First-principles data

Task: estimate the r²SCAN with HSE06 band edges result for F on Se's site in YScO2Se [P21/m].
Answer: trap level E$_{t}$ − E$_{v}$ (1+/0) 2.58 eV and trap depth E$_{c}$ − E$_{t}$ (1+/0) 0.67 eV